Simulation summary

compound  system  method  remark  median log10 gas permeability over 5 cells (mol·m⁻¹·s⁻¹·Pa⁻¹, dilute limit, 25 °C)
glassy GeO2  one HF molecule  transition-state theory on PBE0-D3(BJ) on r²SCAN+rVV10 geometries  not checked against measurements; a learned potential made the glass; may hold only below about 10^1 Pa; uncertain by an order of magnitude or more; a real film may be far more permeable; in some cells a lower path may be missing, or the gas reacts beyond the saddle, or one of the path's saddles is unconfirmed, so the barrier may be too low  -14.9